BaLa2O2 in I4/mmm, on the lattice of BaY2O2 | r²SCAN | out-of-plane (c-axis) ρλ product 43.35 10⁻¹⁶ Ω m²
cubic VPtAl in F-43m, cubic | PET-OMat-S (machine-learned potential) | maximum phonon frequency at Γ (simulation cell) 340.0 1/cm
Ge2SSe2Te in P3m1 | rVV10 | E_form -0.08 eV atom⁻¹
monoclinic ordered Ga0.5Al0.5P in C2/m, monoclinic, at 2 GPa | r²SCAN (remark: doubtful) | static εr 11.3
tetragonal ordered Mg0.5Cd0.5Se in P-4m2, tetragonal, +0.75% biaxial strain parallel to (100) | r²SCAN+D4 | average high-frequency dielectric constant 5.208 | directionally averaged long-wavelength refractive index 2.282
orthorhombic SrTiPt2 in Cmmm, orthorhombic | r²SCAN+rVV10 | N(E) within ~0.4 eV of EF 0.612 states/eV per atom
Al3GaS4Te2 in Cm | SevenNet-0 (machine-learned potential) | lowest zone-centre optic mode frequency (negative when imaginary) 24.37 1/cm
TiIrCu in Cmcm | LDA | E_form -0.47 eV atom⁻¹